Formula	Symmetry	Case	Method	Result
monoclinic PtSTe	#11	neutral Pt vacancy, simulation box of 24 atoms	hybrid DFT (HSE06)	near-Fermi-level density of states (DOS, window half-width ≈ 0.4 eV) 0.236 states/eV per atom
orthorhombic Sc2PbZrO6	#31	-	PBE0	calculated widest DOS gap near the Fermi level E_F 4.995 eV; calculated gap between the highest occupied and lowest unoccupied levels 4.995 eV
In3AlN4	Pm	-	hybrid DFT (HSE06)	calculated widest DOS gap near the Fermi level E_F 1.361 eV; calculated gap between the highest occupied and lowest unoccupied levels 1.361 eV
(110)-oriented CsCl-type DyCd surface	-	film thickness 10.5 Å	MACE-MPA-0 (machine-learned potential)	E_surf 0.80 J/m^2